Calculated properties

With DFT (PBE), we obtain for the WC-type MoC(11-20) surface (5.8 Å thick) a ⟨d<sub>NN</sub>⟩ of 2.090 Å, an extent of the slab's atomic coordinates along the surface normal of 4.156 Å and a smallest interatomic separation of 2.027 Å.

Calculations on the LaZn<sub>2</sub>InAs(100) surface in #129 (7.1 Å thick) with DFT (PBE) yield a ⟨d<sub>NN</sub>⟩ of 2.777 Å, an extent of the slab's atomic coordinates along the surface normal of 5.251 Å and a smallest interatomic separation of 2.600 Å.

Calculations on the ZrTiO<sub>4</sub>(010) surface in #11 (3.6 Å thick) with DFT (PBEsol) yield a ⟨d<sub>NN</sub>⟩ of 1.879 Å, an extent of the slab's atomic coordinates along the surface normal of 2.349 Å and a smallest interatomic separation of 1.807 Å.

With PBE+D3(BJ), we obtain for a freestanding sheet of InBiPCl in #160 (1-layer) a ⟨d<sub>NN</sub>⟩ of 2.761 Å, a thickness between the outermost atoms of 4.847 Å and a unit-cell edge length a of 3.991 Å.

With DFT (PBE), we obtain for the (010) surface of PtNiGeSi in Pmc21 (6.0 Å film) a ⟨d<sub>NN</sub>⟩ of 2.353 Å, an extent of the slab's atomic coordinates along the surface normal of 4.521 Å and a smallest interatomic separation of 2.317 Å.

Calculations on the Pd<sub>4</sub>Co<sub>2</sub>Si<sub>3</sub>(010) surface in #38 (20.6 Å thick) with DFT (PBEsol) yield a ⟨d<sub>NN</sub>⟩ of 2.334 Å, an extent of the slab's atomic coordinates along the surface normal of 19.46 Å and a smallest interatomic separation of 2.255 Å.

With DFT (PBEsol), we obtain for the (11-20) surface of LuCuNI in P3m1 (3.7 Å film) a ⟨d<sub>NN</sub>⟩ of 2.029 Å, an extent of the slab's atomic coordinates along the surface normal of 3.289 Å and a smallest interatomic separation of 1.807 Å.

Calculations on the (100) surface of LaNi2Ge2 in I4/mmm (6.2 Å film) with DFT (PBEsol) yield a ⟨d<sub>NN</sub>⟩ of 2.457 Å, an extent of the slab's atomic coordinates along the surface normal of 4.301 Å and a smallest interatomic separation of 2.253 Å.

Calculations on the (001) surface of bcc Fe in Im-3m (11.2 Å film) with DFT (PBEsol) yield a ⟨d<sub>NN</sub>⟩ of 2.408 Å and a smallest interatomic separation of 2.404 Å.

With DFT-LDA, we obtain for the alpha-cristobalite SiO<sub>2</sub>(001) surface (5.2 Å thick) a ⟨d<sub>NN</sub>⟩ of 1.573 Å, an extent of the slab's atomic coordinates along the surface normal of 3.814 Å and a smallest interatomic separation of 1.524 Å.

With DFT (PBE), we obtain for the TiVSi<sub>4</sub>(010) surface in #38 (8.7 Å thick) a ⟨d<sub>NN</sub>⟩ of 2.463 Å, an extent of the slab's atomic coordinates along the surface normal of 7.332 Å and a smallest interatomic separation of 2.383 Å.

With DFT (PBE), we obtain for the Mg<sub>2</sub>SnSiN<sub>4</sub>(100) surface in #82 (7.1 Å thick) a ⟨d<sub>NN</sub>⟩ of 1.862 Å, an extent of the slab's atomic coordinates along the surface normal of 6.420 Å and a smallest interatomic separation of 1.716 Å.

Calculations on the CSi<sub>3</sub>(11-20) surface in #156 (8.4 Å thick) with DFT (PBEsol) yield a ⟨d<sub>NN</sub>⟩ of 1.991 Å, an extent of the slab's atomic coordinates along the surface normal of 8.043 Å and a smallest interatomic separation of 1.820 Å.

With PBE+D3(BJ), we obtain for a freestanding sheet of CuSnO<sub>2</sub> in #99 (2-layer) a ⟨d<sub>NN</sub>⟩ of 2.027 Å, a thickness between the outermost atoms of 5.872 Å and a mean interlayer distance of 4.326 Å.

Calculations on a sheet of VS2 in P-3m1 (2 layers) with PBE+D3(BJ) yield a ⟨d<sub>NN</sub>⟩ of 2.332 Å, a thickness between the outermost atoms of 8.582 Å and a mean interlayer distance of 5.622 Å.

With r2SCAN meta-GGA, we obtain for the KCdSb(100) surface in #129 (19.2 Å thick) a ⟨d<sub>NN</sub>⟩ of 3.125 Å, an extent of the slab's atomic coordinates along the surface normal of 17.13 Å and a smallest interatomic separation of 2.806 Å.

Calculations on the Ni<sub>2</sub>AuSn(110) surface in #225 (6.5 Å thick) with DFT (PBEsol) yield a ⟨d<sub>NN</sub>⟩ of 2.594 Å, an extent of the slab's atomic coordinates along the surface normal of 4.556 Å and a smallest interatomic separation of 2.551 Å.

With DFT (PBEsol), we obtain for the Mn<sub>3</sub>Sn(0001) surface in #194 (8.5 Å thick) a ⟨d<sub>NN</sub>⟩ of 2.515 Å, an extent of the slab's atomic coordinates along the surface normal of 6.923 Å and a smallest interatomic separation of 2.422 Å.

Calculations on the AlSb(110) surface (6.6 Å thick) with DFT (PBE) yield a ⟨d<sub>NN</sub>⟩ of 2.692 Å, an extent of the slab's atomic coordinates along the surface normal of 4.921 Å and a smallest interatomic separation of 2.681 Å.

Calculations on a sheet of Sb4S3Te3 in Cm (2 layers) with PBE+D3(BJ) yield a ⟨d<sub>NN</sub>⟩ of 2.755 Å, a thickness between the outermost atoms of 17.24 Å and a mean interlayer distance of 9.770 Å.

Calculations on the NbVO<sub>5</sub>(100) surface in #31 (9.3 Å thick) with DFT (PBE) yield a ⟨d<sub>NN</sub>⟩ of 1.749 Å, an extent of the slab's atomic coordinates along the surface normal of 8.487 Å and a smallest interatomic separation of 1.601 Å.

With DFT (PBEsol), we obtain for the WNi<sub>4</sub>(110) surface in #87 (4.0 Å thick) a ⟨d<sub>NN</sub>⟩ of 2.440 Å, an extent of the slab's atomic coordinates along the surface normal of 3.060 Å and a smallest interatomic separation of 2.437 Å.

With PBE+D3(BJ), we obtain for a sheet of Sb2Te3 in Pnma (2 layers) a ⟨d<sub>NN</sub>⟩ of 2.902 Å, a thickness between the outermost atoms of 12.63 Å and a mean interlayer distance of 6.693 Å.

With DFT (PBE), we obtain for the TaWMo(010) surface in #42 (9.2 Å thick) a ⟨d<sub>NN</sub>⟩ of 2.734 Å, an extent of the slab's atomic coordinates along the surface normal of 6.979 Å and a smallest interatomic separation of 2.703 Å.